Simulation summary

Rb5Tc2O6 in C2/c; DFT-r2SCAN; calculated least direct gap 0.42 eV
CaMoNiP2 in I-4m2; DFT-r2SCAN; electrons per atom (filled shells, Mo 4d) 5.7; band centre from the Fermi level (filled shells, Mo 4d) -2.95 eV; electrons per atom (filled shells, Ni 3d) 8.9; band centre from the Fermi level (filled shells, Ni 3d) -2.31 eV; electrons per atom (filled shells, P 3p) 3.9; band centre from the Fermi level (filled shells, P 3p) -4.33 eV
UCoGe in Pnma; DFT-r2SCAN; formation energy -0.40 eV/atom
Ba4Bi3ZnO12 in Im-3m; DFT-r2SCAN; plasma frequency 2.66 eV; rms Fermi velocity 8.13 ×10⁵ m/s; resistivity times mean free path 56.8 ×10⁻¹⁶ Ω m²
V15Rh in Pm-3m; DFT-r2SCAN; colour CIELAB (L*) 79; colour CIELAB (a*) 1; colour CIELAB (b*) 1; colour CIELAB (C*) 2
Zn3Sn in P-1; DFT-r2SCAN; resistivity times mean free path along worst axis 31.0 ×10⁻¹⁶ Ω m²
K6CuSi2O8 in P-1; DFT-r2SCAN; nearest neighbours (Si–O) 1.62 Å; nearest neighbours (Cu–O) 1.95 Å; nearest neighbours (K–O) 2.63 Å
W4Mo4Cr in Fmmm; DFT-r2SCAN; elastic constant (C11) 467 GPa; elastic constant (C12) 181 GPa; elastic constant (C13) 221 GPa; elastic constant (C22) 513 GPa; elastic constant (C23) 179 GPa; elastic constant (C33) 471 GPa
ordered BaTe0.25Se0.75 in I4/mmm; r2SCAN+rVV10; volume 37.9 Å³/atom
NdAgAs2 in Pnma; DFT-r2SCAN; interband ε2 (3 eV) 14; interband ε2 (5 eV) 8.8
YCu6Al6 in Immm; DFT-r2SCAN; field gradient Vzz (Y) -0.83 ×10²¹ V/m²; field gradient's asymmetry (Y) 0.44
CoTaWO6 in P42nm; r2SCAN+U; electrons per atom (filled shells, O 2p) 5.0; band centre from the valence band top (filled shells, O 2p) -4.24 eV